{"formula": "ordered Hf₀.₇₅Ti₀.₂₅Zn", "sg": "Im3̄m, no. 229", "xc": "DFT-LDA", "remark": "doubtful: it includes the strain energy of another functional's geometry", "ΔH_f [eV/atom]": -0.20}
{"formula": "cubic Li₃Sb", "case": "+2.4% shear strain between [110] and [001]", "xc": "optPBE-vdW", "frequency of the lowest Γ-point optical mode (negative values denote imaginary frequencies) [cm⁻¹]": 151.4}
{"formula": "ordered Cs₀.₅Na₀.₅CdSb", "sg": "P3̄m1, no. 164", "xc": "DFT (PBEsol)", "frequency of the lowest Γ-point optical mode (negative values denote imaginary frequencies) [cm⁻¹]": 45.26}
{"formula": "Y2HfP3", "sg": "I4/mmm", "xc": "r2SCAN meta-GGA", "average DOS within approximately ±0.2 eV of the Fermi level [states/eV per atom]": 0.233, "polarization-averaged intraband plasma energy [eV]": 4.528, "intraband plasma energy for polarisation parallel to the basal plane [eV]": 4.523, "c-axis Drude plasma frequency [eV]": 4.539, "orientation-averaged ρλ product [10⁻¹⁶ Ω m²]": 20.15, "in-plane ρ_0 × λ (⊥ c) [10⁻¹⁶ Ω m²]": 19.99}
{"formula": "tetragonal AgGaS₂", "case": "-1.5% biaxial strain in the (001) plane", "xc": "DFT (PBEsol)", "strain energy [meV per atom]": 2.055, "mean in-plane normal stress in the tension-positive convention [GPa]": -1.061}
{"formula": "VWCN", "sg": "P3m1, no. 156", "xc": "vdW-DF-cx", "atomic volume [Å3/atom]": 9.5}
{"formula": "Cs2NaRhF6", "sg": "Fm-3m", "xc": "DFT (PBEsol)", "atomic volume [Å3/atom]": 16.4}
{"formula": "Zr₂CoRh", "sg": "P4/mmm, no. 123", "xc": "HSE06 hybrid DFT", "net magnetic moment μ [μB per atom]": 0.40}
{"formula": "hcp Hf", "sg": "P6₃/mmc, no. 194", "case": "-1% biaxial strain in the (10-10) plane", "xc": "DFT (PBEsol)", "electrical resistivity at 300 K [uOhm cm]": 29.8, "observed": "unstrained Hf (P63/mmc): resistivity 33.7 μΩ cm (298 K)"}
{"formula": "BeCdZn₂S₄", "sg": "R3m, no. 160", "case": "-1.5% biaxial strain in the (0001) plane", "xc": "MACE-MPA-0 (machine-learned potential)", "strain energy [meV per atom]": 3.753, "mean in-plane normal stress in the tension-positive convention [GPa]": -2.033}
{"formula": "MgBi₂Te₄", "sg": "R3̄m, no. 166", "xc": "BEEF-vdW", "frequency of the lowest Γ-point optical mode (negative values denote imaginary frequencies) [cm⁻¹]": 25.43}
{"formula": "ordered Ga₀.₄Al₀.₆N", "sg": "Imm2, no. 44", "xc": "r2SCAN+rVV10", "m_e* [mₑ]": 0.26}
{"formula": "Sc₂GeO₄", "sg": "R3̄m, no. 166", "xc": "SOGGA11", "theoretical bandgap energy [eV]": 0.00}
{"formula": "ordered Rb₀.₅Cs₀.₅ScTe₂", "sg": "P6̄m2, no. 187", "xc": "PET-MAD-S 1.6 (machine-learned potential)", "remark": "without LO-TO splitting", "maximum zone-center phonon frequency (no LO-TO splitting) [cm⁻¹]": 254}
{"formula": "SrCu", "sg": "Cmcm, no. 63", "xc": "DFT (PBEsol)", "frequency of the lowest Γ-point optical mode (negative values denote imaginary frequencies) [cm⁻¹]": 97.98, "e-ph coupling constant": 0.203, "electron mean free path (EMFP) at room temperature [nm]": 13.46}
{"formula": "trigonal BaSi2", "sg": "P-3m1", "xc": "DFT (PBEsol)", "frequency of the lowest Γ-point optical mode (negative values denote imaginary frequencies) [cm⁻¹]": 144.2}